Computed values

With HSE06 + one-dimensional multiphonon theory, we obtain for a lanthanum-on-hafnium substitution (LaHf) in HfO2 (hafnium oxide) [Pca21] (total magnetization (μB): 1 for q = 0, 0 for q = -1) (remark: the same atoms are lower as another defect; from an extrapolated curve; near or past the s-wave limit, so it only shows fast capture; such values missed their lab check badly, and real capture can be far faster) a hole-capture cross section of the -1 charge state at 300 K, direct multiphonon process of 1.2e-13 cm², a hole-capture cross section of the -1 charge state at 150 K, direct multiphonon process of 2.3e-13 cm², a hole-capture cross section of the -1 charge state at 450 K, direct multiphonon process of 8.6e-14 cm², a Cp (300 K, direct multiphonon capture, defect charge q = -1 before capture) of 7.8e-07 cm³/s and a thermal activation energy of σp near 300 K, hole capture by the defect in charge state -1 of -0.02 eV.

With HSE06-D3(BJ)//r²SCAN+rVV10, we obtain for the reaction GaCl3(g) → GaCl2* + Cl* (dissociative adsorption; GaCl2 goes to the N rest atom and Cl to the Al adatom) at an adatom and the nearest rest atom (bare Al and bare N) on clean AlN(000-1)-2×2 with Al adatoms (1.00 nm² cell) (remark: r2SCAN+rVV10 missed its lab check on barriers; its electronic state is in doubt) an activation energy from the adsorbed state of 1.00 eV and a TS energy vs. separated reactants of -4.68 eV.

With binary-encounter-Bethe (BEB) theory on G0W0 levels//ωB97X-D3(BJ), we obtain for gaseous SnF4(PH3) (name: tetrafluoro(phosphine)tin) (remark: this method missed its lab check) a maximum total EI cross section of 11.9 Å².

Calculations on the Cl_Mo-H_i pair in Mo (molybdenum) [Im-3m] (separated by 3.29 Å, 1 host atom adjacent to both, 4 Mo around H, 108-site supercell) with r2SCAN yield a shortest H-Mo interatomic distance of 1.83 Å.

With r2SCAN, we obtain for Mn substituting for Si at the coincidence interface of tetragonal MoSi2(110) with Si-terminated 3C-SiC(111) (one solute atom per 0.71 nm², matched at 4:9 surface cells, rotated by 0.1°, SiC strained by -2% and -2.3%) (remark: not checked against measurements; an idealized interface, with no sites tried inside the SiC) a minimum segregation energy over all sites, relative to a substitutional site in bulk MoSi2 (negative if bound) of -1.02 eV.

With RPBE on rescaled r²SCAN geometries, we obtain for a suspended (0001)-oriented film, 3.1 nm in thickness, of Al3Pd2 [P-3m1] (30-atomic-layer slab, both surfaces Al-terminated, unrelaxed spacing of 1.02 Å to the subsurface Pd layer, T = 300 K, transport along [11-20]) (remark: not checked against measurements) a width-normalized ballistic conductance of 21.8 G₀/nm, a G_ballistic/A of 0.539 ×10¹⁵ S/m², a ballistic conductance per unit area normalised by its bulk value of 0.988 and a (σ/τ)/(σ/τ)_bulk at equal constant τ of 0.893.

With HSE06, we obtain for interstitial O atom in the vicinity of the a-HfO2/a-In2O3 interface (1.0 Å into the amorphous In2O3 from interface 1, bonded to 1 Hf + 2 In at charge +2, bonded to 2 Hf + 2 In at charge -2, Fermi level at the VBM of amorphous In2O3, against O2 molecules) (remark: one site in one model; the defect moves or rebonds away from this site; not converged with the cell's size; not checked against measurements) a defect formation energy in charge state 0 of 0.80 eV.

With r2SCAN, we obtain for an O atom (bonded to 3 Al at 1.73 to 1.82 Å; 2.6 Å from the defect's centre; 3.7 Å into the amorphous Al2O3 from the electrode's outer plane) at N on O's site (2.1 Å into the amorphous Al2O3 from the electrode's outer plane) in a stack of amorphous Al2O3 film with TiN(001) top and bottom electrodes (remark: one small model of the interface; the stack has a lower, rebuilt form) a Bader partial charge q of oxygen (ground state) of -1.73 e and an electron accumulation on the atom upon its core ionization, counted over bands within approx. 1 eV of the Fermi level of 0.00.